According to DFT (PBE), monoclinic Ta3W4Ag (space group Pm) (+1% uniaxial strain along [010]) has a maximum distance from W to its first-shell neighbors of 3.343 angstrom and a mean strain normal to the load axis of -0.318 %. According to DFT (PBE), orthorhombic NbWO4 (space group Cmmm) has a maximum distance from W to its first-shell neighbors of 2.049 angstrom. At the DFT (PBE) level, orthorhombic Nb2WMo (space group Pmm2) (at 12 GPa) shows a maximum distance from W to its first-shell neighbors of 2.776 angstrom and a volume change of -4.737 %. According to PBE+D3(BJ), orthorhombic W3MoSe8 (space group Pmm2) has a maximum distance from W to its first-shell neighbors of 2.534 angstrom. According to DFT (PBEsol), orthorhombic WNb6 (space group Fmmm) (-1.2% uniaxial strain along [100]) has a maximum distance from W to its first-shell neighbors of 2.793 angstrom and a mean strain normal to the load axis of 0.438 %. At the r2SCAN meta-GGA level, orthorhombic HfZrW2Mo2 (space group Imm2) (at 9 GPa) shows a maximum distance from W to its first-shell neighbors of 2.664 angstrom and a volume change of -3.791 %. At the DFT (PBEsol) level, WMo (space group Imma) shows a maximum distance from W to its first-shell neighbors of 2.723 angstrom. According to DFT (PBE), triclinic WO3 (tungsten trioxide) (space group P1) (-0.75% biaxial strain in the (001) plane) has a maximum distance from W to its first-shell neighbors of 2.041 angstrom and a strain perpendicular to the (001) plane of 1.150 %.